Computed values

| Compound | System | Theory | Remark | Result |
|---|---|---|---|---|
| dissociation of adsorbed HfHCl into adsorbed HfH and Cl on the Hf/N-terminated HfN(100) surface | - | rev-vdW-DF2 | this method puts whole depositions too far uphill; the program warned about an electronic state | energy change of the surface reaction, each species adsorbed on its own 0.94 eV |
| amorphous In-Zn oxide (In:Zn = 1:1) | O atom (bonded to 2 In and 1 Zn at 2.05 to 2.14 Å), defect-free, quenched sample 1 | r2SCAN | such values missed their lab check; a learned potential made the glass | ¹⁷O quadrupolar coupling constant C_Q 5.13 MHz; η_Q 0.20 |